First-principles data

Formula, Space group, Case, Theory, Remark, Highest Γ-point phonon frequency [cm-1]
2H-ScCuO2, P63/mmc, +3.38% shear strain between [0001] and [11-20], PBEsol, without LO-TO splitting, 739
BaAuIn, P6̄m2, at the lattice parameters of BaPdIn, PET-MAD-S 1.6 (machine-learned potential), without LO-TO splitting, 160
Zn2SeTe, P3m1, at 1 GPa, PET-MAD-S 1.6+D3(BJ) (machine-learned potential), without LO-TO splitting, 244
SrMgAu2In2, P-3m1, -, HSE06, without LO-TO splitting, 189
tetragonal silver tetraiodocadmate, I4̄2m, -, PET-OMat-S (machine-learned potential), without LO-TO splitting, 132
Mg4Zn2S4TeSe, Cm, -, PBEsol, without LO-TO splitting, 349
YZrF₆, Fm3̄m, uniaxial strain ε = +1.5% along [110], r2SCAN, without LO-TO splitting, 532
beta-PdCu, -, (111) in-plane biaxial strain of -1%, PET-OMAD-S (machine-learned potential), without LO-TO splitting, 233
Cu₂CdSiSe₂Te₂, C2, -, PBEsol, without LO-TO splitting, 378
ScAu₂Si₂, I4/mmm, -, PBEsol, without LO-TO splitting, 534
PdTeO3, P21/m, "+1% biaxial strain in the (001) plane, other dimensions held", rVV10, without LO-TO splitting, 623
V₅Sn, Cmmm, -, PET-OMat-S (machine-learned potential), without LO-TO splitting, 319
stannite Ag₂CdSnSe₄, -, -, optB88-vdW, without LO-TO splitting, 206
Co4Al3Sn, P4/mmm, -, MACE-MPA-0 (machine-learned potential), without LO-TO splitting, 357
GaAl₂B₂N₅, R3m, (0001) in-plane biaxial strain of -1.5%, PBEsol, without LO-TO splitting, 1191
NbPt2Se4Te2, C2/m, on the lattice of VPt2Se4Te2, r2SCAN+rVV10, without LO-TO splitting, 203